Computed values

## orthorhombic Ge1 Ni2 Si5 Sr2 in Amm2, P = 6 GPa
r²SCAN results
density of states within about 0.2 eV of the Fermi level: 0.276 states/eV per atom